Crystal & Case & Theory & Remark & log_10 r for barrier crossing from the gas phase (r in s⁻¹ per unoccupied site, p = 1 Torr, T = 100 °C) & log_10 r for barrier crossing from the gas phase (r in s⁻¹ per unoccupied site, p = 1 Torr, T = 200 °C) & log_10 r for barrier crossing from the gas phase (r in s⁻¹ per unoccupied site, p = 1 Torr, T = 300 °C) & log_10 r for barrier crossing from the gas phase (r in s⁻¹ per unoccupied site, p = 1 Torr, T = 400 °C) & log10 of the first-order rate constant in s⁻¹ for barrier crossing from the adsorbed state at 100 °C & log10 of the first-order rate constant in s⁻¹ for barrier crossing from the adsorbed state at 200 °C \\
\hline
(101) surface of α-cristobalite SiO$_2$ with 4.9 Q³ silanols per nm² & reaction O-Si(NMe2)3* + H2O → O-Si(NMe2)2(OH)* + HNMe2 (co-reactant's ligand exchange; following O-H* + Si(NMe2)4 → O-Si(NMe2)3* + HNMe2; the grafted Si is bonded to one O of the surface), simulation cell of area 1.63 nm² & transition-state theory on HSE06-D3(BJ)//r²SCAN+rVV10 with a CCSD(T) cluster correction & r2SCAN+rVV10 missed its lab check on barriers & -8.6 & -6.6 & -5.3 & -4.4 & -5.9 & -2.2 \\